[RPBE] B at the bcc Mo Σ5 (210)[001] symmetric tilt GB, Γ = 1/0.89 atoms/nm² (remark: only its sign in r2SCAN was checked against measurements): Rice-Wang change in the work of separation per solute atom (negative if embrittling) (solute at its most stable site on either fracture surface) = 0.31 eV
[DFT (r2SCAN)] Cu (fcc) sigma-9 (221)[11̄0] symmetric tilt boundary containing Zn, Γ = 1/0.77 atoms/nm² (remark: only its sign was checked against measurements): Rice-Wang change in the work of separation per solute atom (negative if embrittling) (solute at its most stable site on either fracture surface) = -0.23 eV, change in the work of separation per area (solute at its most stable site on either fracture surface) = -0.05 J/m²